* CsBaAu4 in P6/mmm, (10-13) surface: r²SCAN surface energy per unit area 0.4 J m-2